Compound	Case	Method	Remark	Result
reaction Ir(acac)* + O* → Ir* + CH3C(O)2CHC(CH3)O* on Ir(111)	acac: acetylacetonate	rev-vdW-DF2	the saddle is only one stage's, and another may be higher; DFT didn't follow the whole path	Ir–O distance in the transition state, breaking bond 2.12 Å; C–O distance in the transition state, forming bond 2.46 Å; imaginary frequency of the transition state (magnitude, rigid slab) 126 cm^-1; net Bader charge on the adsorbate in the activated complex -0.53 e; ZPVE correction to the forward barrier height -0.01 eV
bare Ru(0001)	MoO2Cl2 adsorbed on a full inhibitor layer of aniline (bound by aniline → C6H6N* + ½ H2; 1.9 per nm²), less one molecule per cell,, 1.57 nm² cell, gas at 10 Pa	transition-state theory on rev-vdW-DF2//r²SCAN+rVV10	not checked against measurements; with estimated vibrations	log10 of the equilibrium site occupancy (fraction of sites) by the intact molecule at 400 °C, neglecting reactions 0.0
uncovered Cu(111) compared with a SiOCH surrogate, methylated amorphous SiO₂ carrying 2.8 Si-bound CH₃ and 1.4 OH per nm²	initial uptake of bis(ethylcyclopentadienyl)ruthenium after the inhibitor pyrrole (100 Pa; a layer with a one-molecule gap in each cell wherever it stays), P_prec = 10 Pa	transition-state theory on r²SCAN+rVV10 (no better than guessing on published processes)	this method missed its lab check on sticking probabilities; first steps on ideal surfaces, not a film's selectivity; one patch of a glass that a learned potential made; the slab may have a lower form; this approach missed its lab check on selectivity; uptake on Cu(111) is rough; uptake on SiOCH may be too high	lg of the substrate-to-substrate uptake rate ratio, Cu(111) divided by SiOCH, T = 250 °C 9.8; lg of the substrate-to-substrate uptake rate ratio, Cu(111) divided by SiOCH, T = 350 °C 7.5
reaction Pt(MeCp)(CH3)2* → Pt(MeCp)(CH3)* + CH3* on Si-terminated PtSi(011) (axes b < a < c)	-	optB88-vdW//rev-vdW-DF2	the same calculation in rev-vdW-DF2 missed its lab check; the barrier may be far too high, as the path may not begin at the reactant's lowest pose	barrier height from the adsorbed reactant to the transition state 0.82 eV